Calculated properties

When a Si vacancy with N in place of C beside it near the interface of SiO2 on the polar faces of 4H-SiC (distance from interface 1 3.2 Å, within 4H-SiC, (0001) Si-face in contact with SiO₂) is calculated with TASK (remark: one site in one model; one charge is only metastable; the defect moves or rebonds away from this site; includes a wider rearrangement of the stack; its rebonding leaves an atom further out short of a bond; a broken-symmetry spin state; the same calculation in HSE06 missed its lab check), the thermodynamic transition level ε(+1/0) relative to the 4H-SiC valence band maximum is -0.83 eV.
When a C dangling bond (backed by three Si) with added OH near the interface of Al2O3 on 4H-SiC(0001) (distance from interface 2 1.0 Å, within 4H-SiC, (000-1) C-face in contact with Al₂O₃) is calculated with TASK (remark: one site in one model; a metastable level in HSE06; a lower structure may be missing; includes a wider rearrangement of the stack; involves a charge that breaks a bond of the interface's own; the carrier is trapped on other atoms nearby; its depth differs with its charge; the same calculation in HSE06 missed its lab check), the thermodynamic transition level ε(0/-2) relative to the 4H-SiC valence band maximum is 0.46 eV.